formula & system & functional & remark & energetically favored charge state across the whole 4H-SiC bandgap [e] \\
\hline
Al substituting for Si near the interface of nitrided SiO2 with 4H-SiC(11-20) & 2.1 Å into the 4H-SiC from interface 1 & TASK & one site in one model; shallow levels aren't counted & -1 \\